With optB88-vdW//rev-vdW-DF2, we obtain for H atom adsorbed on Ru(0001) at a H precoverage of 7.5 nm⁻² (1.59 nm² cell) (remark: the same calculation in rev-vdW-DF2 missed its lab check on clean surfaces) a formation energy with H2(g) as the reference state of -0.50 eV. With r2SCAN+rVV10, we obtain for a surface Hf atom (bonded to 6 O and H; 0.9 Å below the adsorbate-free surface's top heavy atom) beside reacted B2H6 (rearranged) on bare monoclinic HfO2(-111) (coverage 0.76 per nm²) (remark: other products may be lower) a Hf-O bond length (min) of 2.04 angstrom, a longest Hf–O bond length of 2.24 angstrom and a Hf–H bond length of 2.14 angstrom. With LAK ΔSCF on r2SCAN geometries, we obtain for a Ga atom (neighbours O at 1.83, 1.89, 1.90, 2.02 and 2.12 Å; nearest metal Zn at 2.90 Å) in low-density non-crystalline InGaZnO4 (mass density 4.75 g/cm³) (defect-free, quenched sample 6) (remark: not checked against measurements; a learned potential made the glass) a Ga 2p core-level shift (CLS) from the mean Ga binding energy in the pristine film of -0.12 eV. With r2SCAN molecular dynamics, we obtain for one impact of a neutral 5 eV H atom on a-SiO2 with 1.4 free OH/nm² (incident along the normal, on a line that passes 0.34 Å from O 0.6 Å below the top and 1.46 Å from Si 1.2 Å below the top, slab at 0 K, depths below the host's highest atom, negative above it) (remark: one trajectory, not a mean; a learned potential made the glass) a projectile depth after 0.3 fs of -2.16 angstrom, a projectile depth after 2.3 fs of -1.53 angstrom, a projectile depth after 4.4 fs of -0.91 angstrom, a projectile depth after 6.7 fs of -0.28 angstrom, a projectile depth after 8.2 fs of 0.02 angstrom and a projectile depth after 9.9 fs of 0.01 angstrom. With BEEF-vdW on rev-vdW-DF2 geometries, we obtain for an ordered monolayer of the alkyne C10H18 (R-C≡CH → RCC* + ½ H2, R = octyl) on clean Mo(110) (3.58 molecules per nm², 1 per cell) (remark: this kind of calculation missed its lab check; such changes were mostly too negative) a work function shift relative to the uncoated surface of -0.74 eV. Calculations on a S interstitial in ruthenium aluminide (RuAl) (Pm-3m, no. 221) with LAK + defect scattering theory (remark: not checked against measurements) yield a dilute-limit defect resistivity per at.% of 4.95 μΩ cm per at.%. With r2SCAN+rVV10, we obtain for the etch step (*Si)2SiBr2 + HBr(g) → (*Si)SiBr3 + *SiH (HBr breaking the Si-Si back bond; once the site has reacted with 1 HBr) on H-Si(100) surface (2×1, 1 H on each dimer atom) (1.18 nm² cell) a ΔE_ZPE, adsorbed reactant to TS of -0.03 eV, a zero-point correction to the barrier measured from the separated reactants of -0.01 eV, a zero-point energy correction to the adsorption energy prior to reaction of 0.02 eV and a ZPE correction to ΔE_rxn (product relative to separated reactants) of 0.07 eV. With optB88-vdW//rev-vdW-DF2, we obtain for the reaction Ni(cyclo[C(CHCH3)CHCHCHCH])* → Ni* + cyclo[C(CHCH3)CHCHCHCH]* on Si-terminated NiSi2(111) (remark: this method puts whole depositions too far uphill; a bond is so stretched that an adsorbate may be little more than its pieces) a reaction energy for separately adsorbed reactants and products of 0.06 eV.